Calculated properties

formula & symmetry & system & theory & result \\
\hline
In2Al3PAs4 & R3m & neutral As vacancy (next to 4 In), 40-atom cell & DFT (r2SCAN) & calculated gap between the highest occupied and lowest unoccupied levels 0.000 eV \\
Sr$_2$UNiO$_6$ & Fm$\bar{3}$m, cubic & - & HISS & largest local spin magnetic moment μ$_{spin}$ 1.719 μ_B \\